Computed values

Formula  Space group  Case  Method  Remark  Result
the reaction RuCl(CO)3* → RuCl(CO)2* + CO* on Ru/Si-terminated CsCl-type RuSi(110)  -  -  RPBE//rev-vdW-DF2  the saddle has no imaginary mode on a rigid slab  activation energy from the adsorbed reactant 0.15 eV
model native oxide of Mo: a-MoO₃, 4.1 OH nm⁻²  -  (cyclopentadienyl)trimethoxohafnium adsorbed, slab cell with a surface area of 1.46 nm²  HSE06-D3(BJ)//r2SCAN+rVV10  not checked against measurements; includes a rearrangement of the surface; one patch of a glass that a learned potential made  E_ads of the molecule (negative = bound) -1.59 eV
P21/c-phase ZrO₂ with 6.25% of cation sites Y, 6.25% of cation sites Sc and 3.12% of O sites vacant to compensate charge  -  0 GPa, Zr₂₈Y₂Sc₂O₆₂ quasirandom supercell, single configuration  PBEsol  not checked against measurements; a more distorted form of the stress-free polar phase is lower  total energy difference with respect to the polar Pca2_1 polymorph -42.7 meV per formula unit
adsorbed HCN on the silicon-terminated (210) surface of TiSi (indexed with b < c < a)  -  -  rev-vdW-DF2  this method missed its lab check  adsorption energy E_ads (negative = bound) -1.82 eV; formation energy taking CH₄(g), NH₃(g) and H₂(g) as reference states 1.39 eV
methylated amorphous SiO2 (a model of SiOCH), with 2.8 Si-CH3 and 1.4 OH per nm²  -  reaction O-H* + Si2Cl6 → O-SiCl3* + SiHCl3, 1.45 nm² cell  HSE06-D3(BJ)//r2SCAN+rVV10  not checked against measurements; one patch of a glass that a learned potential made; the slab may have a lower form  energy change of reaction from isolated reactants to adsorbed products -2.11 eV; reaction energy including product desorption, relative to the separated reactants -1.41 eV; by-product desorption energy 0.69 eV
epsilon1-Cu₃Ge  Pmmn, No. 59  a < b setting  PBEsol  not checked against measurements  specific Sharvin conductance, (001) plane 0.695 ×10¹⁵ S/m²; specific Sharvin conductance, (100) plane 0.824 ×10¹⁵ S/m²; specific Sharvin conductance, (010) plane 0.819 ×10¹⁵ S/m²; specific Sharvin conductance, (110) plane 0.846 ×10¹⁵ S/m²; specific Sharvin conductance, (101) plane 0.795 ×10¹⁵ S/m²; specific Sharvin conductance, (011) plane 0.747 ×10¹⁵ S/m²
gaseous SiClI3  -  name: chlorotriiodosilane  binary-encounter-Bethe (BEB) theory on Hartree-Fock orbitals with an ωB97M-V threshold  not checked against measurements  electron-impact total ionization cross section (TICS) at 70 eV 20.2 Å²; electron-impact total ionization cross section (TICS) at 100 eV 18.6 Å²; electron-impact total ionization cross section (TICS) at 200 eV 13.7 Å²; electron-impact total ionization cross section (TICS) at 500 eV 7.52 Å²; electron-impact total ionization cross section (TICS) at 1000 eV 4.44 Å²
amorphous In-Ga-Zn oxide (In:Ga:Zn = 1:3:2)  -  Ga atom (bonded to 4 O; 3.80 Å from the defect) at an O vacancy holding one H (charge +1; as H on metal; the missing O was bonded to 1 In and 2 Ga; nearest metals Ga at 1.9 Å, Ga at 1.9 Å, In at 2.7 Å, Zn at 3.4 Å and In at 3.5 Å)  r2SCAN  such values missed their lab check; a learned potential made the glass  ⁷¹Ga NMR quadrupolar coupling parameter C_Q -14.0 MHz; η (EFG) 0.54
2H-MoS₂  P6₃/mmc, No. 194  complex of the Mo vacancy and an O dopant on a S site, 2H polytype, at the measured lattice, charge -2, atom: S with 1 S at 2.04 Å and 2 Mo at 2.40 to 2.42 Å, 1.7 Å from the defect  r2SCAN ΔSCF  such values missed their lab check, which had only other elements  S 2p core-electron binding energy shift (ΔCEBE) relative to the pristine lattice 0.40 eV; S 2p initial-state CLS vs. defect-free bulk 0.34 eV; final-state term of the S 2p CLS (referenced to the defect-free bulk) 0.06 eV
Ge–H bond scission by HF₂⁻(aq) in the Ge(GeH₃)F₂-H cluster model of germanium  -  microsolvated by 3 extra waters, 1 mol/L etchant, associative route  PBE0-D3(BJ)/SMD//B3LYP-D4  this method missed its lab check; the change with temperature is unreliable; ωB97M-V's barriers for Ge and SiGe are far above those from measured etch rates  log10 of the Eyring rate constant per bond (s⁻¹) at 80 °C and 1 M etchant -4.4
cubic GaAs  -  complex of an interstitial H atom and a B dopant on a Ga site, charge -1, atom: As with 1 B at 2.13 Å and 3 Ga at 2.45 to 2.48 Å, 2.1 Å from the defect  r2SCAN ΔSCF  such values missed their lab check; one k-point can split like atoms by about 0.3 eV  As 3d core-electron binding energy shift (ΔCEBE) relative to the pristine lattice -0.15 eV; As 3d initial-state CLS vs. defect-free bulk -0.16 eV; final-state term of the As 3d CLS (referenced to the defect-free bulk) 0.01 eV
Cu2O(100) with 5.6 bridging OH per nm² (a model of copper's native oxide)  -  reaction O-H* + Ti(NMe2)4 → O-Ti(NMe2)3* + HNMe2 (Ti(NMe2)4 = tetrakis(dimethylamido)titanium), 1.43 nm² cell  HSE06-D3(BJ)//r2SCAN+rVV10  not checked against measurements  energy change of reaction from isolated reactants to adsorbed products -1.65 eV; reaction energy including product desorption, relative to the separated reactants -1.82 eV; by-product desorption energy -0.17 eV
gaseous HfEtCl⁺  -  doublet, rearranged, cation of: chloro(ethyl)hafnium  ωB97X-D3(BJ)  -  Hirshfeld charge of the hafnium atom 0.93 e; Hirshfeld charge of the chlorine atom -0.07 e; Hf Hirshfeld spin population 0.92; Cl Hirshfeld spin population 0.01
monoclinic HfO₂  P2₁/c, No. 14  interstitial Ni atom, charge -1, spin 1/2, about C1 symmetry, nucleus: O with 1 Ni at 1.99 Å and 3 Hf at 2.12 to 2.16 Å, 1.99 Å from the atom with the most spin  r2SCAN on HSE06 geometries  this charge is never the stable one  ¹⁷O quadrupole coupling constant -1.88 MHz; net unpaired spin inside the atomic Voronoi polyhedron 0.003 electrons
breaking of the Si-O bond in a cluster model of SiO₂, Si(OSiH₃)(OH)F-OSiH₃, on reaction with HF in the aqueous phase  -  microsolvated by 3 extra waters, 1 mol/L etchant, associative route  DLPNO-CCSD(T)/CBS//B3LYP-D4 plus ωB97M-V/SMD solvation  this method missed its lab check  overall free-energy barrier ΔG‡ (25 °C, largest climb from the reactants or any earlier minimum) 57.7 kJ mol⁻¹; log10 of the Eyring rate constant per bond (s⁻¹) at 25 °C and 1 M etchant 2.7
α-Al₂O₃  R3̄c, No. 167  Al vacancy, net magnetization 1 μB (q = -2), 0 μB (q = -3)  r2SCAN  less sure for a partly filled level; this method missed its lab check  charge-state transition level (3-/2-) referenced to the VBM 1.28 eV; charge-state transition level (3-/2-) under the CBM 5.87 eV